According to GGA-PBE, orthorhombic Li5MgGe2 [Pmmn, #59] has a formation energy of -0.31 eV per atom.

According to r²SCAN, trigonal RbLu3O4F2 [P-3m1, #164] has a density of 8.00 g/cm³, an energy above competing phases of 138 meV/atom and a cohesive energy of 6.30 eV/atom.

At the r²SCAN+rVV10 level, monoclinic Cs4CrP2Te [P2/m, #10] shows a density of 3.74 g/cm³, an energy above competing phases of 119 meV/atom and a cohesive energy of 2.75 eV/atom.

According to r²SCAN, orthorhombic MnPtBe [Cmcm, #63] has a magnetic moment of 0.00 μB per atom.

At the r²SCAN level, orthorhombic Na4PdPtO4 [Pmmm, #47] shows a formation energy of -1.24 eV per atom.

At the r²SCAN level, trirutile nickel(II) antimonate shows a density of 6.60 g/cm³ and a cohesive energy of 4.49 eV/atom.

According to r²SCAN, monoclinic TeOF2 [P2_1, #4] has an electronic permittivity by r2SCAN of 3.10.

According to r²SCAN+U+rVV10, MnICl [Pmn21] has a largest altermagnetic splitting of 0.27 eV, a mean altermagnetic splitting of 0.036 eV and a lead of the best altermagnetic order over the best other of 9.3 meV per magnetic atom.

According to GGA-PBE, orthorhombic CrAsTe [Pmn2_1, #31] has a magnetic moment of 0.99 μB per atom.

At the r²SCAN level, cubic Y3Pb [Pm-3m, #221] shows a magnetic moment of 0.64 μB per atom.

According to r²SCAN+rVV10, rhombohedral Tl2C6S [R-3m, #166] has a formation energy of -0.11 eV per atom.

According to r²SCAN, monoclinic CuTi2O5 [C2/m, #12] has a largest atomic moment of 0.57 μB.

According to r²SCAN, tetragonal Tl2HgSnS4 [I-42m, #121] has a formation energy of -0.43 eV per atom.

At the r²SCAN+rVV10 level, monoclinic KLa2CuTe6 [C2/c, #15] shows a density of 5.65 g/cm³, an energy above competing phases of 43 meV/atom and a cohesive energy of 4.04 eV/atom.

According to r²SCAN+rVV10, RbBaBi [P63/mmc] has a volume of 41.4 Å³ per atom.

At the GGA-PBE level, monoclinic BaZnB2O5 [C2, #5] shows a magnetic moment of 0.00 μB per atom.